DFT results

Crystal & Symmetry & Case & Functional & Remark & Result & observed \\
\hline
TaWMo & Fmm2 & (010) surface, 6.8 Å film & DFT-PBE & - & work function 4.79 eV & - \\
wurtzite SiC & - & neutral vacant Si site ($\mathrm{Va_{Si}}$), calculated in a cell of 36 atoms & SCAN & - & net spin moment of the cell 1.999 μB; largest spin moment on one atom 0.365 μB & - \\
WMo3Se4Te4 & Imm2 & neutral F interstitial, 24-atom cell, from the pure elements & rVV10 & - & formation energy -0.09 eV & - \\
ordered LiTa$_{0.5}$Nb$_{0.5}$S$_{3}$ & R3 & neutral vacant Li site ($\mathrm{Va_{Li}}$) (site 1 of 2), calculated in a cell of 30 atoms & DFT (LDA) & doubtful & net spin moment of the cell 0.113 μB; largest spin moment on one atom 0.012 μB & - \\
ordered Mg$_{0.5}$Zn$_{0.25}$Cd$_{0.25}$WO$_{4}$ & C2 & - & MACE-MPA-0 (machine-learned potential) & - & transverse speed of sound in a polycrystal 2.721 km/s; elastic Debye temperature 395.9 K & - \\
3R-MoS$_{2}$ & R3m & ultrathin sheet, thickness 1 layer & vdW-DF2 & - & formation energy -0.92 eV per atom & - \\
sodium lithium telluride Na$_{2}$LiTe$_{3}$ & Cmcm & (100)-oriented surface, 14.1 Å slab & DFT-PBEsol & - & surface energy 0.30 J/m² & - \\
VBiN$_{2}$F$_{2}$ & Cmmm & - & DFT-PBE & - & density of states within about 0.2 eV of the Fermi level 0.372 states/eV per atom; spin polarisation near the Fermi level 18.67 %; largest spin moment on one atom 0.859 μB & - \\
MnP-type PdGe(010) surface & Pnma & 8.9 Å slab & DFT-PBE & doubtful: it includes the strain energy of another functional's geometry & surface energy 1.13 J/m² & - \\
lithium chloride LiCl & - & (110)-cut slab, approximately 7 Å thick, with Ag on the outermost Li sites & DFT-r2SCAN & - & calculated smallest direct gap 2.905 eV & - \\
layered LiCoO2 & R-3m & Pb substituting for Li, 1 in 7 & revTPSS & - & net spin moment of the cell 1 μB; largest spin moment on one atom 0.165 μB & - \\
In$_{2}$RbCsBr$_{3}$F$_{3}$ & R3m & - & PET-MAD-S 1.6 (machine-learned potential) & - & highest zone-centre vibration of the computed cell 415.8 cm⁻¹ & - \\
rutile NiF$_{2}$ & - & neutral O in an interstitial position ($\mathrm{O_{i}}$), calculated in a cell of 24 atoms & DFT-PBEsol & - & calculated widest gap near the Fermi level 1.001 eV; calculated gap between filled and empty levels 1.001 eV & undoped NiF2 (P42/mnm): band gap = 9.0 eV \\
indium phosphide InP$_{3}$ & R$\bar{3}$m & neutral native P interstitial ($\mathrm{P_{i}}$), indium-rich, 32 atoms/cell & PET-OMat-S (machine-learned potential) & - & formation energy 2.35 eV & - \\
ordered Ge$_{0.5}$Si$_{0.5}$O$_{2}$(110) surface & C222$_{1}$ & 10.2 Å slab & HSE06@PBE & - & electron affinity 4.07 eV & - \\
hexagonal La$_{2}$O$_{3}$(0001) surface & - & 12.4 Å slab & revPBE & - & calculated smallest direct gap 4.061 eV & La2O3 (C-form, Ia-3): optical gap = 5.6 eV (film, onset of strong absorption, UV absorption edge) \\